Simulation summary

## perovskite SrGeO3, stress-free, space group I4/mcm, pseudocubic axes a ≤ b ≤ c
DFT (LDA) results
remark: the same calculation in r2SCAN+rVV10 missed its lab check; its symmetry isn't settled; the gap is narrow, which makes responses unsure
a-axis soft-mode contribution normalized to the a-axis ionic dielectric constant: 0.20
relative contribution of the soft mode to the lattice dielectric constant along b: 0.20
soft-mode dielectric strength normalised to the sum over all polar phonons (E ∥ c): 0.14

## a-InGaZnO4 at a low density of 4.75 g/cm³, In atom (bonded to 5 O and 1 H; to 6 O without the defect; 2.30 Å from the defect) at an O vacancy holding one H (charge -1; as H on metal; the missing O was bonded to 1 In, 2 Ga and 1 Zn; nearest metals Ga at 1.9 Å, Ga at 2.2 Å, In at 2.3 Å, Ga at 2.9 Å and Zn at 3.0 Å)
DFT-r2SCAN results
remark: not checked against measurements; a learned potential made the glass; metals trap two of the electrons, and in HSE06 such forms are almost never as stable as charge +1; without the cell's charged background, about 0.2 eV higher per unit of positive charge; with the core hole its sign may differ
In 1s BE shift (initial state only) vs. mean In BE of the defect-free film: 0.05 eV
initial-state ΔBE(In 1s) vs. the same atom without the defect: 0.32 eV

## scission of surface-bound C2H5 into surface-bound CH3 and CH2 on the Si/Ti termination of Ti5Si3(0001)
optB88-vdW//rev-vdW-DF2 results
remark: not checked against measurements; the program warned about an electronic state; its magnetic state may differ from rev-vdW-DF2's
reaction energy with each species adsorbed separately: -0.53 eV

## monoclinic ZrO2 [P21/c], F on O's site, charge 0, spin 1/2, on the O site with 3 Zr at a mean 2.09 Å, about C1 symmetry, nucleus: F with 3 Zr at 2.19 to 2.28 Å and 1 O at 2.49 Å, part of the defect, 2.22 Å from the atom with the most spin
DFT-HSE06 results
remark: in a test radical the isotropic part was over 25% off the all-electron value
smallest-magnitude principal value of the ¹⁹F hyperfine tensor: 0.18 MHz
middle-magnitude ¹⁹F HFC tensor principal component: -0.88 MHz
largest-magnitude ¹⁹F HFC tensor principal component: 19.3 MHz
core spin-polarization component of the ¹⁹F isotropic HFCC: -2.51 MHz

## gaseous chlorodimethylaluminium dimer ([AlMe2Cl]2), Al atom (bonded to 2 C and 2 Cl; one of 2 alike), molecule in isolation
HSE06 ΔSCF on r2SCAN+rVV10 geometries results
remark: its lab check passed, but lacked some of these elements; its calibration, in a metal, may not carry over
Al 2p3/2 binding energy (referenced to the vacuum level, calibrated to one measured line): 80.03 eV

## amorphous ternary oxide containing indium and gallium in a mole ratio of 1 to 1, In atom (bonded to 5 O; to 6 O without the defect; 2.99 Å from the defect) at interstitial H (charge -1; as a hydroxyl; nearest metals Ga at 2.5 Å, In at 2.6 Å, In at 2.8 Å, In at 2.9 Å and In at 3.0 Å)
DFT-r2SCAN results
remark: not checked against measurements; a learned potential made the glass; metals trap two of the electrons, and in HSE06 such forms are almost never as stable as charge +1; includes a lasting rearrangement of the glass; without the cell's charged background, about 0.2 eV higher per unit of positive charge; with the core hole its sign may differ
In 1s BE shift (initial state only) vs. mean In BE of the defect-free film: 0.20 eV
initial-state ΔBE(In 1s) vs. the same atom without the defect: -0.16 eV

## diffusion of the Al vacancy in bulk NiAl
RPBE+D4 results
remark: the same calculation in r2SCAN missed its lab check
migration activation energy: 2.01 eV

## gas-phase conversion of ZrCl4 to Zr(CH3O)Cl3 via protonolysis by CH3OH with release of HCl
ωB97X-D3(BJ) results
length of the reacting Zr–Cl bond in the first reactant: 2.31 Å
MBO(Zr–Cl) for the reacting bond in the first reactant: 1.12
Hirshfeld atomic charge on zirconium in reactant 1: 0.63 e
second reactant's reacting H–O bond length: 0.96 Å
second-reactant Mayer bond order for the H–O bond that undergoes reaction: 0.98

## clean TiN (100) facet, reaction Ru(EtCp)(dmpd) → C14H19Ru* + H* (by C-H scission, on the surface's metal atoms; Ru(EtCp)(dmpd) = (2,4-dimethylpentadienyl)(ethylcyclopentadienyl)ruthenium), 1.16 nm² of surface per supercell
r2SCAN+rVV10 results
remark: not checked against measurements
energy of the adsorbed products relative to the separated reactants: -0.71 eV

## gaseous P(CF3), name: (trifluoromethyl)phosphorus
PBE0-D3(BJ)//ωB97X-D3(BJ) results
remark: not checked against measurements
ionisation energy (vertical): 10.66 eV
adiabatic ionisation energy to the rearranged cation: 8.19 eV
EA_vert: 1.60 eV
adiabatic electron affinity (EA_a): 1.76 eV
first VDE of the corresponding monoanion: 1.91 eV

## BaPdAs2 [Cmcm], geometry optimized at the r²SCAN level, axis convention c < a < b
DFT-HSE06 results
resistivity–mean free path product for transport along a, constant-λ approximation: 20.7 ×10⁻¹⁶ Ω m²
ρλ along the b axis at constant λ: 72.3 ×10⁻¹⁶ Ω m²
product of bulk resistivity and electron mean free path for current along c, with constant mean free path: 15.8 ×10⁻¹⁶ Ω m²
resistivity scaling figure of merit ρλ (constant-λ approximation, from orientation-averaged σ): 23.9 ×10⁻¹⁶ Ω m²

## a-SiO2 with a Si-CH3 coverage of 4.1 nm⁻², reaction aniline → NHPh* + H* (by N-H scission, opening one of the surface's Si-O bonds), 1.45 nm² of surface per supercell
r2SCAN+rVV10 results
remark: not checked against measurements; may include the release of crowding strain; one patch of a glass that a learned potential made; the slab may have a lower form
energy of the adsorbed products relative to the separated reactants: -0.45 eV

## Mo(110) with Pt in a quarter of its top layer
DFT-PBEsol results
remark: the added element's arrangement is assumed
WF: 4.70 eV

## the gas-phase dissociation Ir(iPr-amd)⁺ → Ir⁺ + iPr-amd, iPr-amd: N,N'-diisopropylacetamidinato
ωB97M-V//ωB97X-D3(BJ) results
remark: not checked against measurements; a ground state's spin is unsure
energy change on dissociation at 0 K: 6.13 eV

## amorphous 3:1:2 indium-gallium-zinc oxide, O atom (bonded to 2 In, 1 Ga and 1 Zn; 3.29 Å from the defect) at an O vacancy (charge 0; the missing O was bonded to 2 In and 1 Ga; nearest metals In at 1.7 Å, In at 2.3 Å, Ga at 2.4 Å, Ga at 3.1 Å and Zn at 3.5 Å)
DFT-r2SCAN results
remark: such values missed their lab check; a learned potential made the glass; it may ionize in a larger cell; the sign means little, as η is near 1
¹⁷O quadrupolar coupling constant C_Q: -1.78 MHz
quadrupole asymmetry parameter η: 0.99

## AlN (aluminum nitride), Zr replacing Al (Zr_{Al}), defect charge +1, conc. 1E20 cm-3, w/o free-carrier scattering, directional avg.
PBEsol (partly with r2SCAN force constants) + T-matrix and Boltzmann transport results
remark: the same calculation in r2SCAN missed its lab check on dopants that give free carriers; the defect's scattering is probably a little low
κ_lat at room temperature with the defect modeled as a pure force-constant perturbation: 200 W m⁻¹ K⁻¹